First-principles data

Hf$_2$NiGa$_3$(20$\bar{1}$) surface (#8) by r2SCAN meta-GGA => adsorption energy of intact CO (r²SCAN) -2.20 eV
Hf$_2$NiAl$_3$(02$\bar{2}$1) surface (#166) by r2SCAN meta-GGA => adsorption energy of intact CO (r²SCAN) -2.36 eV